Simulation summary

Crystal; Case; Theory; Remark; Hf 4f7/2 BE (vs. E_vac of the adsorbate-free surface, one-point calibration to experiment) [eV]
HfO2(001) (monoclinic, fluorinated, bridging F: 7.6 nm⁻²); "surface Hf atom (bonded to 4 O and 2 F, and to F of the adsorbate; 1.0 Å below the adsorbate-free surface's top heavy atom) beside intact adsorbed MoF6, coverage 0.95 × 10¹⁴ cm⁻²"; PBEsol ΔSCF on r2SCAN+rVV10 geometries; "its lab check passed, but had no case like this; one of several forms of this termination; the surface is metastable, as it has a lower form; partly dissociated, with a bond stretched by over 18%; its calibration, in a metal, may not carry over; at best metastable, as a reacted form is lower; less sure for a transition metal in a compound"; 23.01